DFT results

* La5Pd2Pt5 [C2/m]: r2SCAN meta-GGA mean Bader basin volume (La) 21.3 Å³, mean Bader basin volume (Pd) 21.4 Å³, mean Bader basin volume (Pt) 27.5 Å³